{"formula": "decomposition of adsorbed SiH₃Cl to adsorbed SiH₂Cl and adsorbed H on the silicon-terminated (101̄1) face of hexagonal MoSi₂", "xc": "rev-vdW-DF2", "remark": "not checked against measurements; a pose with a barely broken bond is lower", "ΔrE for separately adsorbed species [eV]": -0.93}
{"formula": "gaseous BiI", "case": "name: bismuth monoiodide", "xc": "r²SCAN-D4//ωB97X-D3(BJ)", "remark": "not checked against measurements; probably a little low, as the bonds to iodine come out too short", "vertical electron affinity (VEA) [eV]": 1.47}
{"formula": "CNC(CH₂)NC* → CH₂CNC* + CN* on CH-precovered Ru(0001) (7.9 CH/nm²)", "case": "supercell area of 1.02 nm²", "xc": "harmonic transition-state theory on optB88-vdW//rev-vdW-DF2", "remark": "the same calculation in rev-vdW-DF2 missed its lab check on clean surfaces' barriers; the layer rearranges into a lower form than its reference; the layer has a lower arrangement that the search missed; counts from the reactant's rearranged layer", "log10 kf(200 °C) in s⁻¹": 1.4, "log10 kf(300 °C) in s⁻¹": 3.6, "log10 kf(400 °C) in s⁻¹": 5.1, "log10 of the reverse rate constant in s⁻¹ at 300 °C, per site at unit coverages": 3.1}
{"formula": "Ir", "sg": "Fm3̄m", "case": "Si substituting for Ir at the unstable stacking fault for 1/6[112̄] slip on (111)", "xc": "r²SCAN", "Bader charge on Si at the site closest to the fault plane [e]": 1.00, "nearest-neighbour distance of Si at the site closest to the fault plane [angstrom]": 2.615, "Bader charge of Si far from the fault [e]": 1.00, "Si nearest-neighbour distance far from the fault plane [angstrom]": 2.691, "relaxation volume Ω_rel in the bulk-like region distant from the fault [Å³]": -1.8}